Simulation summary

| compound | space group | system | method | remark | result |
|---|---|---|---|---|---|
| a free-standing (112) film of 8 cation layers cut from tetragonal (P42/nmc) HfO2 | - | indexed on a 3.6 × 3.6 × 5.2 Å cell, with 3 HCl taken up on each face per 36 Å² cell | one-shot HSE06 on r2SCAN+rVV10 orbitals and geometries | this method missed its lab check; it may have no barrier to the lower form; sensitive to the arrangement of H; only metastable; the k-mesh can miss a band edge | IP (bulk VBM, higher-vacuum-level side) 9.70 eV; E_vac − E_VBM(bulk) on the side with the lower vacuum level 9.55 eV |
| wurtzite beryllium monoxide | P63mc | H_i defect, μ_tot(q = +1) = 0 μB, μ_tot(q = 0) = 1 μB, q = 0 in a metastable atomic configuration | DFT (r2SCAN) | one charge is never the lowest (negative U); this method missed its lab check | charge-state transition level (+1/0) referenced to the VBM 6.00 eV; charge-state transition level (+1/0) under the CBM 2.56 eV |
| In-substituted Zn0.67Mg0.33O in the rocksalt structure (cation-site occupancy: 4.17% In, 2.08% compensating vacancies) | - | σ = 0, single SQS configuration, Zn29Mg16In2O48 | DFT (PBEsol) | not checked against measurements | lattice constant a 4.265 Å |
| Al4Sb3As | P-43m | Gd_Al defect, ordered compound, μi set to the pure elements | r2SCAN+rVV10 with HSE06 band edges | the guest's 4f shell is frozen; not checked against measurements | midgap formation energy -0.27 eV; most stable charge state with the Fermi level at midgap 0.00 e |
| wurtzite zinc monoxide | - | Ag_Zn defect, charge-state-specific ground-state geometry | DD-r2SCAN | not checked against measurements | lowest principal elastic dipole moment at charge +1 and EF = Ev (positive sign: defect expands the lattice) 5.0 eV; middle principal elastic dipole moment at charge +1, Fermi level at VBM (sign convention: positive expands the crystal) 6.9 eV; largest elastic dipole eigenvalue at charge +1, Fermi energy at the valence-band maximum (positive if the lattice expands) 12.0 eV |
| TiC (titanium(IV) carbide) | Fm-3m | vanadium on the Ti site | PBEsol on r2SCAN geometries | not checked against measurements | V impurity formation energy, referenced to bulk V and bulk Ti 0.66 eV |
| oxidation of the Ge–Si bond in GeH3-SiH3 (a cluster model of SiGe) by aqueous H2O2 in the presence of HCl | - | 3 extra waters included explicitly, relative to the preassociated etchant at 1 M, single-step oxidation path | ωB97M-V/SMD//B3LYP-D4 | this method missed its lab check | ΔE_elec of the reactant complex vs. separated reactants -18.8 kJ mol⁻¹; electronic energy of the transition state relative to the separated reactants (Ge-O forms, Si-O forms, Ge-Si breaks, O-O breaks and 2 H transfers) 88.9 kJ/mol; Eel(product complex) − Eel(separated reactants) -461.3 kJ mol⁻¹ |
| non-crystalline In–Ga–Zn oxide with [In]:[Ga]:[Zn] = 2:3:1 | - | Ga atom (with a share of the trapped electrons; neighbours O at 1.93, 1.97, 2.04 and 2.25 Å; nearest metal Ga at 2.38 Å; 4.48 Å from the defect) at interstitial H (charge -1; as a hydroxyl; nearest metals Ga at 2.1 Å, Ga at 2.3 Å, In at 2.4 Å, Zn at 2.7 Å and Zn at 3.2 Å) | r2SCAN ΔSCF | not checked against measurements; a learned potential made the glass; the structure isn't a minimum in HSE06; metals trap two of the electrons, and in HSE06 such forms are almost never as stable as charge +1; without the cell's charged background, about 0.2 eV higher per unit of positive charge | EB(Ga 2p) − ⟨EB(Ga 2p, defect-free film)⟩ -0.57 eV |
| HfZrO4 | Pc | Al on Hf's site next to Y on Zr's site, polar orthorhombic phase, Hf and Zr in alternate (001) planes, charge -1, spin 1/2, about C1 symmetry, nucleus: Zr with 7 O at 2.00 to 2.31 Å, 3.2 Å from the atom with the most spin | hybrid DFT (HSE06) | this charge is never the stable one; the isotropic part lacks core polarization | anisotropic component (A∥ − A_iso)/2 of the ⁹¹Zr hyperfine tensor -0.08 MHz |
| non-crystalline In–Ga–Zn oxide with [In]:[Ga]:[Zn] = 2:1:3 | - | O atom (bonded to 1 In, 1 Ga and 2 Zn; 3.06 Å from the defect) at an O vacancy holding one H (charge -1; as H on metal; the missing O was bonded to 2 In and 2 Zn; nearest metals In at 1.4 Å, In at 2.3 Å, Zn at 2.4 Å, Zn at 3.1 Å and Zn at 3.1 Å) | LAK on r2SCAN geometries | such values missed their lab check; a learned potential made the glass; it may ionize in a larger cell; metals trap two of the electrons, and in HSE06 such forms are almost never as stable as charge +1 | nuclear quadrupole coupling constant C_Q of ¹⁷O 2.03 MHz |
| amorphous Ga-Zn oxide (Ga:Zn = 1:2) | - | Zn atom (bonded to 4 O; 3.45 Å from the defect) at an O vacancy holding one H (charge +1; as H on metal; the missing O was bonded to 1 Ga and 3 Zn; nearest metals Ga at 1.8 Å, Zn at 2.3 Å, Zn at 2.4 Å, Zn at 2.5 Å and Zn at 3.6 Å) | HSE06 on r2SCAN geometries | such values missed their lab check; a learned potential made the glass | C_Q(⁶⁷Zn) 3.7 MHz |
| 4H-carborundum | - | B_C-Be_Si associate, 4H polytype, charge -2, spin 1/2, on the hexagonal site of Si and the quasi-cubic site of C, about Cs symmetry, nucleus: C with 3 Si at 1.84 to 1.85 Å and 1 Be at 1.85 Å, 3.11 Å from the atom with the most spin, mean of 2 alike | r2SCAN on HSE06 geometries | - | N↑ − N↓ in the atom's Voronoi cell 0.037 electrons |
| one Ta_N substitutional defect at 4.8 Å depth under the ε-TaN(10-11) surface with N termination | - | tantalum relaxes away from the ideal site | rev-vdW-DF2 | metastable, as a structure with a displaced host atom lies over 1 eV lower | Ta z-coordinate relative to the top atoms of the clean slab (positive towards vacuum) -4.36 Å; off-site displacement of Ta 0.94 Å; distance between Ta and the closest N atom 2.27 Å; r(Ta–Ta) to the nearest neighbouring Ta atom 2.32 Å; Bader net atomic charge Q(Ta) 0.06 e; largest atomic displacement in the host lattice 0.72 Å |
| HfS2 | P-3m1 | 1T polytype, in shear on (0001) along [2-1-10], other stresses relaxed | rev-vdW-DF2 | the indices depend on the axes' setting, which may be turned 180° about c from the usual one | Cauchy shear stress at 1.4% shear strain 0.15 GPa; Cauchy shear stress at 3.5% shear strain 0.34 GPa; Cauchy shear stress at 5.2% shear strain 0.46 GPa; Cauchy shear stress at 6.1% shear strain 0.50 GPa; Cauchy shear stress at 7% shear strain 0.53 GPa; Cauchy shear stress at 8.7% shear strain 0.55 GPa |
| hexagonal lanthanum sesquioxide | - | vanadium on the La site, charge +1, spin 1/2, about Cs symmetry, nucleus: V with 4 O at 1.77 to 1.86 Å, part of the defect and with the most spin | r2SCAN on HSE06 geometries | not checked against measurements | vanadium-51 quadrupolar coupling CQ 7.07 MHz |
| α-cristobalite SiO2(101) with a single-silanol density of 4.9 nm⁻² | - | reaction O-Sn(NMe2)2(OH)* + H2O → O-Sn(NMe2)(OH)2* + HNMe2 (co-reactant's ligand exchange; following O-H* + Sn(NMe2)4 → O-Sn(NMe2)3* + HNMe2 and then O-Sn(NMe2)3* + H2O → O-Sn(NMe2)2(OH)* + HNMe2; the grafted Sn is bonded to one O of the surface), computational cell spanning 1.63 nm^2 | r2SCAN+rVV10 | - | product bond length r(Sn–O) for the newly formed bond 1.97 Å; product bond length r(H–O) for the newly formed bond 0.98 Å |
| amorphous In-Zn oxide (In:Zn = 5:1) | - | O atom (bonded to 4 In; 3.75 Å from the defect) at an O vacancy with one H 3.4 Å away (charge -1; as H on metal; the missing O was bonded to 3 In and 1 Zn; the metals nearest to the vacant site are In at 1.7 Å, In at 2.0 Å, In at 2.4 Å, In at 2.5 Å and Zn at 3.7 Å) | LAK on r2SCAN geometries | such values missed their lab check; a learned potential made the glass; the structure isn't a minimum in HSE06; it may ionize in a larger cell; metals trap two of the electrons, and in HSE06 such forms are almost never as stable as charge +1 | nuclear quadrupole coupling constant C_Q of ¹⁷O 2.31 MHz |
| single W adatom on Cu-substituted Mo(110) (Cu in 1/4 of the top layer) | - | - | transition-state theory on r2SCAN+rVV10 | not checked against measurements; the added element's arrangement is assumed; the prefactor is assumed, and may be tenfold off | kex per path, adatom ↔ surface atom (T = 25 °C) 1.8e-07 s⁻¹; kex per path, adatom ↔ surface atom (T = 100 °C) 0.0012 s⁻¹; kex per path, adatom ↔ surface atom (T = 250 °C) 29 s⁻¹; kex per path, adatom ↔ surface atom (T = 400 °C) 7700 s⁻¹ |
| initially clean Al(111) with 3.6 Br atoms added per nm² | - | recoil ejection of AlBr from the surface, 0.83 nm² cell, 0 K, initial velocity along the outward normal given to the whole AlBr unit, which is anchored by 6 Al-Al bonds and whose Al sits 2.35 Å below the top atom | r2SCAN molecular dynamics | this method missed its lab check on differences between elements' cohesive energies; the threshold for a recoil of one of its atoms alone could be quite different | recoil energy at the ejection threshold 2.82 eV; threshold recoil energy divided by the unrelaxed removal energy 1.16 |
| BN (boron nitride) | F-43m | C_B-H_i associate, charge -1, spin 1/2, about Cs symmetry, nucleus: N with 3 B at 1.48 to 1.49 Å, 1.96 Å from the atom with the most spin | hybrid DFT (HSE06) | this charge is never the stable one | atomic p spin population ρp (PAW sphere) 0.180 electrons |
| rutile tin(IV) oxide | - | Tc_Sn defect, charge +1, spin 1, about C2h symmetry, nucleus: Tc with 6 O at 1.94 to 1.99 Å, part of the defect and with the most spin | r2SCAN on HSE06 geometries | transition-metal guests' couplings missed their lab check; the orbital term is left out, and may be large | a_iso for technetium-99 -296 MHz; ⁹⁹Tc dipolar hyperfine constant b (A∥ = a + 2b) 53.7 MHz |
| atomic Cl adsorbed on Si-terminated Mo3Si(110) precovered with 11.8 N per nm² | - | 1.35 nm² cell | optB88-vdW//rev-vdW-DF2 | the same calculation in rev-vdW-DF2 missed its lab check on clean surfaces; the surface itself rearranges; the layer rearranges into a higher form than its reference, and a lower one may exist; the layer has a lower arrangement that the search missed; may include a further rebuilding of the surface | Ead (negative = bound) -4.46 eV; change in E_ads with respect to the pristine surface (positive = less strongly bound) -1.15 eV |
| ScAl | Pm-3m | Re on Sc's site, rich limits set by the pure elements or spontaneous vacancies, ignoring other compounds | PBEsol on r2SCAN geometries | not checked against measurements | solution energy of Re under Sc-rich conditions, relative to bulk Re 1.89 eV; solution energy of Re under Al-rich conditions, relative to bulk Re 0.96 eV |
| the reaction SiH3CH3* → SiH2CH3* + H* on Ni/Si-terminated NiSi(111) precovered with 2.6 Si per nm² | - | 1.16 nm² cell | optB88-vdW//rev-vdW-DF2 | not checked against measurements | reaction energy E_rxn, non-interacting separate adsorbates -0.72 eV |
| pristine p(2×2)-reconstructed Ge(100) with buckled dimers | - | C atom (in C5O5W; bonded to O and W; one of 5 alike) of reacted W(CO)6 (split into C5O5W (on Ge) and CO (on Ge)), areal coverage of 0.78 per square nanometer | r2SCAN+rVV10 | other products may be lower | C–O bond length 1.15 Å; C–W bond length 2.03 Å; Δz above the uppermost heavy atom of the adsorbate-free surface 2.0 Å |
| CH3CH(CH2)N adsorbate on the Co/Si-terminated CoSi2(110) facet | - | - | rev-vdW-DF2 | - | d(C–N) in the adsorbate 1.47 Å |
| gaseous Sb(tBu)Cl2 | - | name: (tert-butyl)dichloroantimony | binary-encounter-Bethe (BEB) theory on G0W0 levels//ωB97X-D3(BJ) | not checked against measurements | electron ionization (EI) cross-section peak energy 68 eV |
| fluorite calcium difluoride | - | La_Ca defect, total spin moment of 0 μB in the -1 charge state and 1 μB in the -2 charge state | DD-r2SCAN | such values missed their lab check | optical ionization energy (vertical) for electron detrapping from charge -2 2.09 eV; photon energy of vertical emission on hole capture at charge -2, if radiative 10.67 eV |
| bare monoclinic ZrO2(001) | - | Mo atom (in ClMoO2; bonded to 2 O and Cl, and to 2 O of the surface) of reacted MoO2Cl2 (split into ClMoO2 (on O and Zr) and Cl (on Zr)), coverage 0.93 per nm² | PBEsol ΔSCF on r2SCAN+rVV10 geometries | its lab check passed, but had no case like this; the surface is metastable, as it has a lower form; its calibration, in a metal, may not carry over; other products may be lower; less sure, as electrons probably drifted into a level that the hole pulls down; functionals disagree widely; less sure for a transition metal in a compound | Mo 3d5/2 binding energy (referenced to the vacuum level of the adsorbate-free surface, calibrated to one measured line) 237.79 eV |
| non-crystalline In–Ga–Zn oxide with [In]:[Ga]:[Zn] = 4:1:1 | - | In atom (with a share of the trapped electrons; neighbours O at 2.13, 2.19, 2.21 and 2.24 Å; nearest metal In at 2.87 Å; 4.19 Å from the defect) at interstitial H (charge -1; as a hydroxyl; nearest metals In at 2.5 Å, In at 2.5 Å, Zn at 2.5 Å, In at 2.8 Å and In at 3.0 Å) | r2SCAN ΔSCF | not checked against measurements; a learned potential made the glass; metals trap two of the electrons, and in HSE06 such forms are almost never as stable as charge +1; includes a lasting rearrangement of the glass; without the cell's charged background, about 0.2 eV higher per unit of positive charge | EB(In 3d) − ⟨EB(In 3d, defect-free film)⟩ -0.04 eV |
| interstitial H in amorphous In-Ga-Sn oxide (In:Ga:Sn = 4:1:1) | - | 155-atom sample no. 3, Fermi level at the conduction band minimum, against ½H2 | HSE06 (relaxed in HSE06) | a learned potential made the glass; not checked against measurements; includes a lasting rearrangement of the glass | most-stable-site formation energy (charge -1, OH plus two adjacent trapped electrons) -0.27 eV |
| adsorbate-free Ru (0001) facet | - | surface Ru atom (bonded to 9 Ru, and to C of the adsorbate; level with the adsorbate-free surface's top heavy atom) beside intact adsorbed ZrCp(NMe2)3, areal coverage of 0.99 per square nanometer | r2SCAN on r2SCAN+rVV10 geometries | partly dissociated, with a bond stretched by over 18% | Bader atomic charge q(Ru) in the electronic ground state 0.01 e; Bader atomic charge q(Ru) in the core-hole final state, hole charge counted -0.27 e |